Simulation summary

In5AlN3As3 [Cm], neutral In vacancy (site 2 of 5), 36-atom cell by HISS -> near-Fermi-level density of states (DOS, window half-width ≈ 0.4 eV) 0.134 states/eV per atom
cubic V$_3$Ga$_2$N (vanadium gallium nitride) [P4$_1$32, No. 213], N-site C, 12.5% C by HSE06 -> near-Fermi-level density of states (DOS, window half-width ≈ 0.4 eV) 0.381 states/eV per atom
SrRh2As2 [I4/mmm], Sn substituting for As, 1 in 10 by r²SCAN+rVV10 -> near-Fermi-level density of states (DOS, window half-width ≈ 0.4 eV) 0.609 states/eV per atom
SrPt5Sb [P-1] by WC -> near-Fermi-level density of states (DOS, window half-width ≈ 0.4 eV) 0.647 states/eV per atom
rhombohedral CaBi$_2$RuO$_6$ (calcium bismuth ruthenium oxide) [R3, No. 146], Bi-site Cd (site 1 of 2), 1 in 6 by r²SCAN+rVV10 -> near-Fermi-level density of states (DOS, window half-width ≈ 0.4 eV) 0.271 states/eV per atom, spin polarisation in the vicinity of the Fermi level -99.31 %, cell spin magnetic moment 7 μ_B, largest local spin magnetic moment μ$_{spin}$ 1.520 μ_B
rhombohedral Al$_2$MoW$_4$ intermetallic [R$\bar{3}$m, No. 166] by LDA -> near-Fermi-level density of states (DOS, window half-width ≈ 0.4 eV) 0.729 states/eV per atom
trigonal Ta$_{10}$Ga$_6$N (tantalum gallium nitride) [P$\bar{3}$1m, No. 162], Ga-site Al, 1 in 12 by r²SCAN+SOC (remark: doubtful: the average over energy may be far from the value at the Fermi level itself, and can even change the other way) -> near-Fermi-level density of states (DOS, window half-width ≈ 0.4 eV) 0.367 states/eV per atom
xifengite (Fe$_5$Si$_3$) by HSE06 -> near-Fermi-level density of states (DOS, window half-width ≈ 0.4 eV) 0.263 states/eV per atom, spin polarisation in the vicinity of the Fermi level -24.40 %, largest local spin magnetic moment μ$_{spin}$ 2.638 μ_B [lab value: ordered moment 1.05 μB (D8_8 (Mn5Si3 type), for Fe, 0 K, 4d site)]